Simulation summary

At the PW6B95-D3(BJ)//ωB97X-D3(BJ) level, Co(CH₂CHCH₂)(CO)₃ + SiCl₄ → CoCl(CO)₃ + SiCl₃CH₂CHCH₂ (gas-phase ligand exchange) (remark: not checked against measurements) shows a transition-state enthalpy at 298 K (relative to the separated reactants, triplet path, step 1 of 2) of 125.1 kJ/mol.
At the ωB97M-V//ωB97X-D3(BJ) level, the gas-phase exchange Mo(CH2CHCH2)Cp(CO)2 + TiCl₄ = MoCpCl(CO)2 + Ti(CH₂CHCH₂)Cl₃ (remark: not checked against measurements) shows a transition-state enthalpy at 298 K (relative to the separated reactants, singlet path, step 2 of 2) of 130.8 kJ/mol.
According to PBE0-D3(BJ)//ωB97X-D3(BJ), the gas-phase ligand exchange MoCp2Cl2 + AlH3 → MoHCpCl2 + AlH2Cp (remark: not checked against measurements; a lower saddle may exist) has a transition-state enthalpy at 298 K (relative to the separated reactants, triplet path, step 2 of 2) of -12.8 kJ/mol.
According to PBE0-D3(BJ)//ωB97X-D3(BJ), the gas-phase ligand exchange Rh(MeCp)(chd) + Al(CH3)3 → Rh(CH3)(chd) + Al(MeCp)(CH3)2 (chd: 1,3-cyclohexadiene) (remark: not checked against measurements) has a transition-state enthalpy at 298 K (relative to the separated reactants, singlet path, step 1 of 2) of 55.6 kJ/mol.
At the PBE0-D3(BJ)//ωB97X-D3(BJ) level, the reaction of Rh(C5H7O2)(cod) with SiCl₄ in the gas phase to give Rh(cod)Cl and SiCl₃OC(CH₃)(CHC(CH₃)(O)) (acac: acetylacetonate, cod: 1,5-cyclooctadiene) (remark: not checked against measurements) shows a transition-state enthalpy at 298 K (relative to the separated reactants, singlet path, step 2 of 2) of 21.8 kJ/mol.
At the CCSD(T)//ωB97X-D3(BJ) level, MoO₂F₂ + TiCl₄ → MoO₂ClF + TiCl₃F (gas-phase ligand exchange) (remark: not checked against measurements; DFT didn't confirm the whole path; a lower saddle may exist; its basis overbinds saddles with such heavy atoms, so the barrier is probably too low) shows a transition-state enthalpy at 298 K (relative to the separated reactants, singlet path, step 2 of 2) of -28.0 kJ/mol.
At the ωB97M-V//ωB97X-D3(BJ) level, the gas-phase oxidative addition Pt(CH3)2 + SiHCl3 → PtH(SiCl3)(CH3)2 (remark: this method missed its lab check on activation energies) shows a transition-state enthalpy at 298 K (relative to the separated reactants, singlet path, step 2 of 2) of -98.6 kJ/mol.
According to PBE0-D3(BJ)//ωB97X-D3(BJ), the gas-phase ligand exchange Ti(CH3)Cl3 + Al(C2H5)3 → Ti(C2H5)Cl3 + Al(C2H5)2(CH3) (remark: not checked against measurements) has a transition-state enthalpy at 298 K (relative to the separated reactants, singlet path, step 1 of 2) of 7.3 kJ/mol.
At the PBE0-D3(BJ)//ωB97X-D3(BJ) level, PtHCl(CO)₂ + SiH₄ → PtH₂(CO)₂ + SiH₃Cl (gas-phase ligand exchange) (remark: not checked against measurements) shows a transition-state enthalpy at 298 K (relative to the separated reactants, singlet path, step 1 of 2) of 58.4 kJ/mol.
According to ωB97M-V//ωB97X-D3(BJ), the gas-phase reaction RuCp2 + Si(OH)(OSiH3)3 → RuCp(OH) + Si(OSiH3)3(cyclo[CHCHCHCHCH]) (second reactant: a molecular model of a lone silanol; surface modeled: silica) (remark: not checked against measurements; another of the model's groups binds in the highest saddle, which may lie too low) has a transition-state enthalpy at 298 K (relative to the separated reactants, singlet path, step 1 of 2) of 217.3 kJ/mol.
According to ωB97M-V//ωB97X-D3(BJ) (ωB97X-V for some structures), WCl₆ + Al(N(CH₃)₂)3 → W(N(CH₃)₂)Cl₅ + Al(N(CH₃)₂)2Cl (ligand exchange, gas phase) (remark: not checked against measurements) has a transition-state enthalpy at 298 K (relative to the separated reactants, singlet path, step 1 of 2) of 8.9 kJ/mol.
According to r²SCAN-D4//ωB97X-D3(BJ), the vapor-phase oxidative addition (OA) step RuCl₄ + N₂H₄ → Ru(NH₂)₂Cl₄ (remark: the same calculation in ωB97M-V missed its lab check on activation energies; a ground state's spin is unsure; spin-contaminated) has a transition-state enthalpy at 298 K (relative to the separated reactants, triplet path, step 2 of 2) of -26.3 kJ/mol.
According to PBE0-D3(BJ)//ωB97X-D3(BJ), the gas-phase addition WO2Cl2 + HCOOH → WO(HCOO)(OH)Cl2 (remark: not checked against measurements; part of the path wasn't followed, so the barrier may be higher) has a transition-state enthalpy at 298 K (relative to the separated reactants, singlet path, step 2 of 2) of -36.2 kJ/mol.
At the ωB97M-V//ωB97X-D3(BJ) level, the gas-phase ligand exchange PtH(MeCp)(CH3)2 + AlH3 → PtH2(MeCp)(CH3) + AlH2(CH3) (remark: not checked against measurements) shows a transition-state enthalpy at 298 K (relative to the separated reactants, singlet path, step 1 of 2) of 28.0 kJ/mol.
At the CCSD(T)//ωB97X-D3(BJ) level, HfCl₄ + BBr₃ → HfBrCl₃ + BBr₂Cl (gas-phase ligand exchange) (remark: not checked against measurements; its basis overbinds saddles with such heavy atoms, so the barrier is probably too low) shows a transition-state enthalpy at 298 K (relative to the separated reactants, singlet path, step 2 of 2) of -3.2 kJ/mol.
According to r²SCAN-D4//ωB97X-D3(BJ), WO(CH₃)₃F + Al(CH₃)₃ → WO(CH₃)₄ + Al(CH₃)₂F (gas-phase ligand exchange) (remark: not checked against measurements; a lower saddle may exist) has a transition-state enthalpy at 298 K (relative to the separated reactants, singlet path, step 2 of 2) of -9.3 kJ/mol.